Simulation summary

r2SCAN+rVV10 predicts that Ti$_{2}$NbAu (P4$_{2}$/mmc, tetragonal) has a share of sunlight that a flat surface absorbs of 33 %, a plasmonic quality −ε1/ε2 at 633 nm of 0.53, a reflectance at 633 nm of 68 %, a transmittance of daylight through a film 10 nm thick of 20 %, a contrast of the reflectance between polarisations at 633 nm of 2 points and a mean ε2 of the transitions between bands from 800 to 2500 nm of 64.7.